Simulation summary

Crystal  Symmetry  Functional  n(Zr 4d) per atom summed over filled states  Centroid of the occupied Zr 4d PDOS (EF = 0) [eV]  n(Ni 3d) per atom summed over filled states  Centroid of the occupied Ni 3d PDOS (EF = 0) [eV]  n(Sn 5s) per atom summed over filled states  Centroid of the occupied Sn 5s PDOS (EF = 0) [eV]
Sn2NiZr6H10  P-62c  DFT (r2SCAN)  3.2  -3.16  8.9  -2.39  1.3  -8.22